formula & case & functional & remark & polarization P from ionic displacements and formal charges [μC/cm²] \\
\hline
perovskite CaTiO$_3$ containing 1 Ca vacancy and 2 interstitial H per 8 formula units & lowest arrangement found, stress-free, space group P1, pseudocubic axes a ≤ b ≤ c & PBEsol & not checked against measurements; the cell is polar, so this may be a frozen ferroelectric's response; includes local shifts around the defects & 17.1 \\
Ruddlesden-Popper Sr2TiO4 with 1 Ca for Sr in 4 formula units & stress-free, space group Cm, the ideal Ruddlesden-Popper cell's axes a ≤ b & LDA & not checked against measurements; the cell is polar, so this may be a frozen ferroelectric's response; includes local shifts around the defects & 4.2 \\
Ti-site co-substituted SrTiO$_3$ perovskite (1 Y + 1 Nb, 8-f.u. cell) & lowest arrangement found, stress-free, space group P1, pseudocubic axes a ≤ b ≤ c & LDA & not checked against measurements; the cell is polar, so this may be a frozen ferroelectric's response; omits the quantum motion that keeps real SrTiO3 non-polar; includes local shifts around the defects & 21.5 \\
rutile TiO2 with 2 Hf for Ti in 8 formula units & one quasi-random cell, stress-free, space group P1, the ideal rutile cell's axes a ≤ b & LDA & not checked against measurements; the cell is polar, so this may be a frozen ferroelectric's response; undoped rutile TiO2 comes out much too soft; includes local shifts around the defects & 6.6 \\
rutile-type TiO$_2$ with 1 substitutional Mg on the Ti sublattice and 1 vacancy on the O sublattice per 12-formula-unit cell & lowest arrangement found, stress-free, space group Pm, the ideal rutile cell's axes a ≤ b & r2SCAN+rVV10 & not checked against measurements; the cell is polar, so this may be a frozen ferroelectric's response; undoped rutile TiO2 comes out much too soft; includes local shifts around the defects & 10.7 \\
rutile-type TiO$_2$ with 2 substitutional Al on the Ti sublattice and 1 vacancy on the O sublattice per 8-formula-unit cell & lowest arrangement found, (110) film clamped to the lattice of IrO2, space group Cm, the ideal rutile cell's axes a ≤ b & r2SCAN+rVV10 & not checked against measurements; the cell is polar, so this may be a frozen ferroelectric's response; undoped rutile TiO2 comes out much too soft; includes local shifts around the defects & 22.9 \\
perovskite SrTiO$_3$:La,Al (1 La_Sr + 1 Al_Ti per 4 f.u.) & lowest arrangement found, (111) film at 0% biaxial strain, space group P1, pseudocubic axes a ≤ b ≤ c & LDA & not checked against measurements; functionals disagree on how polar it is; for one orientation of the dopants; the cell is polar, so this may be a frozen ferroelectric's response; omits the quantum motion that keeps real SrTiO3 non-polar; includes local shifts around the defects & 1.5 \\
(Al, Ta) co-doped rutile TiO$_2$ with 1 Al and 1 Ta on Ti sites in 8 formula units & lowest arrangement found, (101) film clamped to the lattice of SnO2, space group P1, the ideal rutile cell's axes & r2SCAN+rVV10 & not checked against measurements; for one orientation of the dopants; the cell is polar, so this may be a frozen ferroelectric's response; undoped rutile TiO2 comes out much too soft; includes local shifts around the defects & 5.4 \\
rutile-type TiO$_2$–HfO$_2$ superlattice with (100) interfaces & 3 and 3 cation planes in turn, stress-free, space group P2, the ideal rutile cell's axes & PBEsol & not checked against measurements; the cell is polar, so this may be a frozen ferroelectric's response; undoped rutile TiO2 comes out much too soft & 21.6 \\
periodic (110) heterostructure of alternating SrTiO$_3$ and BaTiO$_3$ perovskite layers & 1 and 1 cation planes in turn, stress-free, space group Pm, pseudocubic axes a ≤ b & r2SCAN+rVV10 & not checked against measurements; the cell is polar, so this may be a frozen ferroelectric's response; omits the quantum motion that keeps real SrTiO3 non-polar & 18.2 \\
BaTiO$_3$ with the perovskite structure & (111) film at -2% biaxial strain, space group R3m, pseudocubic axes a ≤ b ≤ c & PBEsol & not checked against measurements; the cell is polar, so this may be a frozen ferroelectric's response & 18.8 \\
perovskite-type CaTiO$_3$ in which hafnium replaces 3 of the titanium atoms in 8 formula units & one quasi-random cell, stress-free, space group P1, pseudocubic axes a ≤ b ≤ c & r2SCAN+rVV10 & not checked against measurements; the cell is polar, so this may be a frozen ferroelectric's response; includes local shifts around the defects & 5.9 \\
perovskite SrTiO3 with 1 Y for Ti and 1 Ta for Ti in 8 formula units & lowest arrangement found, stress-free, space group P1, pseudocubic axes a ≤ b ≤ c & PBEsol & not checked against measurements; the cell is polar, so this may be a frozen ferroelectric's response; omits the quantum motion that keeps real SrTiO3 non-polar; includes local shifts around the defects & 23.9 \\
rutile-type TiO$_2$ with 2 substitutional Er on the Ti sublattice and 1 vacancy on the O sublattice per 16-formula-unit cell & lowest arrangement found, stress-free, space group P1, the ideal rutile cell's axes a ≤ b & r2SCAN+rVV10 & not checked against measurements; the rutile cell can't hold a distortion that may lower it; the cell is polar, so this may be a frozen ferroelectric's response; undoped rutile TiO2 comes out much too soft; includes local shifts around the defects & 11.2 \\
Ca-doped, O-deficient anatase TiO$_2$ (1 Ca_Ti + 1 V_O in 8 f.u.) & lowest arrangement found, stress-free, space group Cm, the ideal anatase cell's axes a ≤ b & PBEsol & not checked against measurements; the anatase cell is probably only metastable; the cell is polar, so this may be a frozen ferroelectric's response; includes local shifts around the defects & 4.5 \\
rutile-type TiO$_2$ with 1 substitutional Ba on the Ti sublattice and 1 vacancy on the O sublattice per 12-formula-unit cell & lowest arrangement found, stress-free, space group P1, the ideal rutile cell's axes a ≤ b & LDA & not checked against measurements; the rutile cell is probably only metastable; the rutile cell is partly reconstructed; the rutile cell can't hold a distortion that may lower it; the cell is polar, so this may be a frozen ferroelectric's response; undoped rutile TiO2 comes out much too soft; includes local shifts around the defects & 20.0 \\
Ruddlesden-Popper form of Ca$_3$Ti$_2$O$_7$ & (001) film at +2% biaxial strain, space group Cmc21, the ideal Ruddlesden-Popper cell's axes a ≤ b & r2SCAN+rVV10 & not checked against measurements; the cell is polar, so this may be a frozen ferroelectric's response & 21.2 \\
rutile-type TiO$_2$ with 2 substitutional Al on the Ti sublattice and 1 vacancy on the O sublattice per 16-formula-unit cell & lowest arrangement found, (101) film at +1% biaxial strain, space group P1, the ideal rutile cell's axes & PBEsol & not checked against measurements; the rutile cell can't hold a distortion that may lower it; for one orientation of the dopants; the cell is polar, so this may be a frozen ferroelectric's response; undoped rutile TiO2 comes out much too soft; includes local shifts around the defects & 10.9 \\
perovskite-phase BaTiO$_3$ with 2 aluminum substituted for titanium and 1 oxygen vacancy for every 8 formula units & lowest arrangement found, stress-free, space group P4mm, pseudocubic axes a ≤ b ≤ c & r2SCAN+rVV10 & not checked against measurements; the cell is polar, so this may be a frozen ferroelectric's response; includes local shifts around the defects & 16.3 \\
(K, Ta) co-doped Ruddlesden-Popper Sr$_2$TiO$_4$ (2 K on Sr sites and 2 Ta on Ti sites per 4 formula units) & lowest arrangement found, stress-free, space group P4mm, the ideal Ruddlesden-Popper cell's axes a ≤ b & r2SCAN+rVV10 & not checked against measurements; functionals disagree on whether it's polar; the cell is polar, so this may be a frozen ferroelectric's response; includes local shifts around the defects & 3.0 \\
TiO$_2$ in the rutile structure with Sn occupying 1 of the Ti sites in 8 formula units & (110) film clamped to the lattice of MoO2, space group Cm, the ideal rutile cell's axes a ≤ b & r2SCAN+rVV10 & not checked against measurements; the cell is polar, so this may be a frozen ferroelectric's response; undoped rutile TiO2 comes out much too soft; includes local shifts around the defects & 6.9 \\